DFT results

Within r2SCAN, an In atom (with a share of the trapped electrons; neighbours O at 2.20, 2.25, 2.26 and 2.35 Å; nearest metal Zn at 2.76 Å; 1.75 Å from the defect) at an O vacancy (charge 0; the missing O was bonded to 1 In, 1 Ga and 1 Zn; nearest metals In at 1.8 Å, Zn at 1.9 Å, Ga at 2.3 Å, In at 2.9 Å and In at 3.5 Å) in amorphous InGaZnO4 (remark: a learned potential made the glass) is found to have a gain of s electrons in the atom's sphere (relative to the same atom without the defect) of 0.17.